First-principles data

Task: estimate the PET-OMat-S (machine-learned potential) result for WMoSi4 in Cmme (remark: without LO-TO splitting).
Answer: highest Γ-point phonon frequency 430 1/cm

Task: estimate the EAM (force field) result for Fe5Ni in #65 (remark: without LO-TO splitting).
Answer: highest Γ-point phonon frequency 402 1/cm

Task: estimate the SevenNet-l3i5 (machine-learned potential) result for RuCuAl4 in #11 (remark: without LO-TO splitting).
Answer: highest Γ-point phonon frequency 386 1/cm

Task: estimate the PET-OMAD-S (machine-learned potential) result for Hf2TaC3 in #71 (remark: without LO-TO splitting).
Answer: highest Γ-point phonon frequency 645 1/cm

Q: What does PET-MAD-S 1.6 (machine-learned potential) give for GaAlS3 in #9 (remark: without LO-TO splitting)?
A: The highest Γ-point phonon frequency is 496 1/cm.

Q: What does PBEsol give for ordered InP0.2As0.8 in #160 (remark: without LO-TO splitting)?
A: The highest Γ-point phonon frequency is 308 1/cm.

Task: estimate the PBEsol result for WGeSi in I4mm (remark: without LO-TO splitting).
Answer: highest Γ-point phonon frequency 373 1/cm

Task: estimate the PBEsol result for TaVRu2 in P4/mmm (remark: without LO-TO splitting).
Answer: highest Γ-point phonon frequency 252 1/cm

Task: estimate the PET-OMat-S (machine-learned potential) result for ScInGaN3 in P3m1 (remark: without LO-TO splitting).
Answer: highest Γ-point phonon frequency 597 1/cm

Q: What does PBEsol give for AuCu2Sn3 in C2/m (remark: without LO-TO splitting)?
A: The highest Γ-point phonon frequency is 229 1/cm.

Q: What does PET-MAD-S 1.6 (machine-learned potential) give for CaHfIrZn in #216 (remark: without LO-TO splitting)?
A: The highest Γ-point phonon frequency is 256 1/cm.

Q: What does PBEsol give for ordered In0.4Al0.6P in #44 (remark: without LO-TO splitting)?
A: The highest Γ-point phonon frequency is 437 1/cm.